Th2Te3 in No. 139 was studied in rev-vdW-DF2, where its net spin moment equals 0.00 μ_B/atom. Within DFT-r2SCAN, CuInTe2 in I-42d is found to have a net spin moment of 0.00 μ_B/atom. Within DFT-r2SCAN, MgCr2N3 in No. 164 is found to have a net spin moment of 0.00 μ_B/atom. Within DFT-r2SCAN, BiBe31InTe31 in No. 160 is found to have a net spin moment of 0.00 μ_B/atom. LaOs2Ge2 in No. 139 was studied in DFT-r2SCAN, where its net spin moment equals 0.00 μ_B/atom. GdBiO3 in No. 84 was studied in DFT-r2SCAN (remark: the magnetic order is undecided), where its net spin moment equals 0.00 μ_B/atom. ScHf3P2S4 in R-3m was studied in r2SCAN+rVV10, where its net spin moment equals 0.00 μ_B/atom. LaB3C3 in Pm-3n was studied in DFT-r2SCAN, where its net spin moment equals 0.00 μ_B/atom. NaInSe2 in I41/amd was studied in r2SCAN+rVV10, where its net spin moment equals 0.00 μ_B/atom. Lu3Cu3Sb4 in No. 220 was studied in r2SCAN+rVV10, where its net spin moment equals 0.00 μ_B/atom. Within r2SCAN+rVV10, ScGaTeO6 in No. 150 is found to have a net spin moment of 0.00 μ_B/atom. pyrite-type CdS2 in Pa-3 was studied in DFT (LDA), where its net spin moment equals 0.00 μ_B/atom. Within DFT-r2SCAN, Li2Mg3Hg3SiS9 in No. 8 is found to have a net spin moment of 0.00 μ_B/atom. Within DFT-r2SCAN, Sr3Y2Mo3O6N6 in Ia-3 is found to have a net spin moment of 0.00 μ_B/atom. Within DFT-r2SCAN, Rh4CuZn5 in No. 83 is found to have a net spin moment of 0.00 μ_B/atom. B5C2N5 in No. 13 was studied in DFT-r2SCAN, where its net spin moment equals 0.00 μ_B/atom. Within DFT-r2SCAN, AgGaGe2O6 in No. 15 is found to have a net spin moment of 0.00 μ_B/atom. In6W4Se17 in No. 149 was studied in DFT-r2SCAN, where its net spin moment equals 0.00 μ_B/atom. Within r2SCAN+rVV10, Na2LiBiO4 in No. 136 is found to have a net spin moment of 0.00 μ_B/atom. Within r2SCAN+rVV10, YAs in No. 194 is found to have a net spin moment of 0.00 μ_B/atom. Within DFT-r2SCAN, SrCu2HfO4 in No. 13 is found to have a net spin moment of 0.00 μ_B/atom. Al8Si3C9 in No. 148 was studied in DFT-r2SCAN, where its net spin moment equals 0.00 μ_B/atom. CuReO4 in No. 60 was studied in r2SCAN+U+rVV10, where its net spin moment equals 0.00 μ_B/atom. Al3TiO6 in No. 1 was studied in r2SCAN+U, where its net spin moment equals 0.00 μ_B/atom. LaCuO3 in No. 167 was studied in DFT-HSE06, where its net spin moment equals 0.00 μ_B/atom. Within r2SCAN+rVV10, KNiGe in No. 129 is found to have a net spin moment of 0.00 μ_B/atom. Within DFT-r2SCAN, FeCr3N2 in P4/nmm (remark: the magnetic order is undecided) is found to have a net spin moment of 0.00 μ_B/atom. Within DFT-r2SCAN, Os4TlSb12 in No. 204 is found to have a net spin moment of 0.00 μ_B/atom. Hf11N15 in C2/m was studied in DFT-r2SCAN, where its net spin moment equals 0.00 μ_B/atom. rock salt HfN was studied in DFT-PBEsol, where its net spin moment equals 0.00 μ_B/atom. InAsTe3 in No. 11 was studied in r2SCAN+rVV10, where its net spin moment equals 0.00 μ_B/atom. Within r2SCAN+rVV10, Na2Ba9Sn3O4 in No. 65 is found to have a net spin moment of 0.00 μ_B/atom.